First-principles data

| Crystal | Symmetry | System | Theory | Result |
|---|---|---|---|---|
| orthorhombic TiNbSi4 | Amm2, no. 38 | - | r²SCAN | average volume per atom 14.5 Å³ per atom |
| spinel Ge3N4 | - | neutral Li_i defect, 28-atom cell, N-rich | PBEsol | E_form 2.35 eV |